With RPBE, we obtain for ordered Zr0.5Ti0.5H (Pmmm, no. 47) a lowest optical phonon frequency at Γ (imaginary shown as negative) of 160.2 cm-1.
With PBEsol, we obtain for Ga2Si2O7 (Fd-3m) (at 6 GPa) an electron band mass of 0.29 m_e.
With PET-OMAD-S (machine-learned potential), we obtain for WMoGe2Si2 (Amm2, no. 38) (+3% biaxial strain in the (001) plane) an E_strained − E_unstrained of 31.74 meV atom⁻¹ and a direction-averaged in-plane stress σip (positive for tension) of 11.46 GPa.
With r2SCAN, we obtain for MgVAsO6 (Cm, no. 8) (+0.75% uniaxial strain along [001]) an a-axis lattice constant of 9.505 Å, a lattice constant b of 3.589 Å, a c lattice constant of 6.627 Å, a crystal density of 3.718 g/cm³, an average nearest-neighbor distance ⟨dNN⟩ of 1.734 Å and a shortest As–neighbor distance in the first coordination shell of 1.652 Å.
Calculations on TaGe (F-43m, no. 216) with PBEsol yield an average volume per atom of 24.3 Å3/atom.
With AM05, we obtain for Ca2CdH6 (I4/mmm, no. 139) a DOS near EF (about ±0.2 eV) of 0.019 states/eV per atom.
Calculations on tetragonal bismuthyl chloride (P4/nmm, no. 129) (+4.5% uniaxial strain along [110]) with PBE+D3(BJ) yield an E_strained − E_unstrained of 13.95 meV atom⁻¹ and a uniaxial stress σ (positive in tension) of 5.271 GPa.
Calculations on Ga4Te3Se (P3m1) (+2% uniaxial strain along [0001]) with HSE06@PBE yield a theoretical minimum direct band gap of 1.056 eV.
Calculations on HfRu5 (F-43m, no. 216) with SevenNet-0 (machine-learned potential) yield an average volume per atom of 15.4 Å3/atom.
Calculations on Mo2NbCN2 (Pm) (-1.2% biaxial strain in the (001) plane) with PBEsol yield a DOS near EF (about ±0.2 eV) of 0.415 states/eV per atom, an E_strained − E_unstrained of 4.543 meV atom⁻¹ and a direction-averaged in-plane stress σip (positive for tension) of -5.166 GPa.
Calculations on PtPb4 (P4/nbm, no. 125) (at 6 GPa) with PBEsol yield a volume change of -7.802 %.
With r2SCAN+D3(BJ), we obtain for In3Ga5Se6S2 (P3m1, no. 156) (+2% biaxial strain in the (0001) plane) a direction-averaged hole mass mh (harmonic mean) of 0.292 m_e, an E_strained − E_unstrained of 6.632 meV atom⁻¹ and a direction-averaged in-plane stress σip (positive for tension) of 2.066 GPa.